First-principles data

At the PBE+D3(BJ) level, a sheet of MoSTe (remark: doubtful) shows an electron affinity of 3.28 eV.

According to DFT (PBEsol), BaEuCoAgAs2 in Pmm2 (superlattice with 1/1 periodicity) has a formation energy of -0.61 eV/atom.